Formula & Symmetry & Case & Theory & Work function [eV] \\
\hline
LaNiGe$_2$ & Cmcm, orthorhombic & (0 0 1)-oriented surface, spin-unpolarized & r2SCAN meta-GGA & 3.81 \\
Mn$_3$FeCo$_4$Sb$_2$ & I4/mmm, tetragonal & (0 0 1)-oriented surface & r2SCAN meta-GGA & 4.10 \\